monoclinic W$_{2}$Mo$_{2}$Te$_{5}$SSe$_{2}$ [No. 8] by SCAN (remark: doubtful) => effective mass of electrons 0.53 m0
aluminum trichloride, free-standing 2D crystal by GGA-PBE (remark: doubtful) => effective mass of electrons 1.72 m0
K5AgS3 [P-62m], +0.5% biaxial strain in the (0001) plane by GGA-PBE => effective mass of electrons 0.32 m0
hexagonal BiTaC$_{2}$ [No. 186] by PBE+D3(BJ) => effective mass of electrons 0.55 m0